With ωB97M-V//ωB97X-D3(BJ), we obtain for gaseous SbBr (name: antimony monobromide) a Sb 5p contribution to the orbital occupied by the extra electron at the optimized anion geometry of 94 %, a Br 4p contribution to the orbital occupied by the extra electron at the optimized anion geometry of 5 % and a r_rms of the extra electron's orbital in the relaxed anion of 2.0 angstrom.

With ωB97M-V//ωB97X-D3(BJ), we obtain for gaseous SbH2F (name: fluorodihydridoantimony) a Sb 5p contribution to the orbital occupied by the extra electron at the optimized anion geometry of 78 %, a F 2p contribution to the orbital occupied by the extra electron at the optimized anion geometry of 10 %, a H 1s contribution to the orbital occupied by the extra electron at the optimized anion geometry of 7 % and a r_rms of the extra electron's orbital in the relaxed anion of 2.0 angstrom.

Calculations on gaseous Sb(OMe) (name: methoxoantimony) with ωB97M-V//ωB97X-D3(BJ) yield a Sb 5p contribution to the orbital occupied by the extra electron at the optimized anion geometry of 96 % and a r_rms of the extra electron's orbital in the relaxed anion of 2.0 angstrom.

Calculations on gaseous SbFBr (name: bromofluoroantimony) with ωB97M-V//ωB97X-D3(BJ) (remark: a ground state's spin is unsure) yield a Sb 5p contribution to the orbital occupied by the extra electron at the optimized anion geometry of 89 %, a Br 4p contribution to the orbital occupied by the extra electron at the optimized anion geometry of 6 % and a r_rms of the extra electron's orbital in the relaxed anion of 1.9 angstrom.

Calculations on gaseous SbH2(OiPr) (name: dihydrido(isopropoxo)antimony) with ωB97M-V//ωB97X-D3(BJ) yield a Sb 5p contribution to the orbital occupied by the extra electron at the optimized anion geometry of 70 %, an O 2p contribution to the orbital occupied by the extra electron at the optimized anion geometry of 14 %, a H 1s contribution to the orbital occupied by the extra electron at the optimized anion geometry of 8 % and a r_rms of the extra electron's orbital in the relaxed anion of 2.1 angstrom.

Calculations on gaseous SbHF2 (name: difluorohydridoantimony) with ωB97M-V//ωB97X-D3(BJ) yield a Sb 5p contribution to the orbital occupied by the extra electron at the optimized anion geometry of 88 %, a F 2p contribution to the orbital occupied by the extra electron at the optimized anion geometry of 11 % and a r_rms of the extra electron's orbital in the relaxed anion of 1.8 angstrom.

Calculations on gaseous Sb(SiH3)3 (name: tris(silyl)antimony) with ωB97M-V//ωB97X-D3(BJ) yield a Sb 5p contribution to the orbital occupied by the extra electron at the optimized anion geometry of 41 %, a Si 3p contribution to the orbital occupied by the extra electron at the optimized anion geometry of 34 %, a Si 3s contribution to the orbital occupied by the extra electron at the optimized anion geometry of 14 %, a H 1s contribution to the orbital occupied by the extra electron at the optimized anion geometry of 7 % and a r_rms of the extra electron's orbital in the relaxed anion of 2.6 angstrom.

With ωB97M-V//ωB97X-D3(BJ), we obtain for gaseous Sb(OMe)2 (name: dimethoxoantimony) a Sb 5p contribution to the orbital occupied by the extra electron at the optimized anion geometry of 92 % and a r_rms of the extra electron's orbital in the relaxed anion of 2.0 angstrom.

With ωB97M-V//ωB97X-D3(BJ), we obtain for gaseous Sb(SiMe3)3 (name: tris(trimethylsilyl)antimony) (remark: the ion is at best metastable) a Sb 5p contribution to the orbital occupied by the extra electron at the optimized anion geometry of 36 %, a Si 3p contribution to the orbital occupied by the extra electron at the optimized anion geometry of 29 %, a Si 3s contribution to the orbital occupied by the extra electron at the optimized anion geometry of 15 %, a C 2p contribution to the orbital occupied by the extra electron at the optimized anion geometry of 5 %, a H 1s contribution to the orbital occupied by the extra electron at the optimized anion geometry of 5 % and a proportion of the added electron's orbital lying outside the occupied shells of the free atoms at the optimized anion geometry of 6 %.

Calculations on gaseous Sb(OEt)2 (name: diethoxoantimony) with ωB97M-V//ωB97X-D3(BJ) yield a Sb 5p contribution to the orbital occupied by the extra electron at the optimized anion geometry of 92 % and a r_rms of the extra electron's orbital in the relaxed anion of 2.0 angstrom.